With LDA, we obtain for Hf substituting for Zr (10-fold site) in Zr2CuSi4 [Cmcm] (12.5% Hf) an electronic DOS in a window of about ±0.4 eV centered on the Fermi energy of 0.267 states/eV per atom. With r2SCAN, we obtain for Hf3Ga3Al4Tl2 [F222] an electronic DOS in a window of about ±0.4 eV centered on the Fermi energy of 0.271 states/eV per atom and an excess enthalpy over a mechanical mixture of I4/mmm HfGaAl2 and I4/mmm HfGaTl2 of 23.98 meV atom⁻¹. With r2SCAN, we obtain for the (11-20) surface plane of In5NP4 [R3m] (8.1 Å film) a nearest-neighbor distance averaged over all atoms of 2.403 Å, an extent of the slab's atomic coordinates along the surface normal of 6.864 Å and a shortest nearest-neighbor distance of 2.080 Å. With vdW-DF2, we obtain for an atomically thin sheet of silicon phosphide [R-3m] (2 layers) a CBM depth below vacuum of 4.2 eV.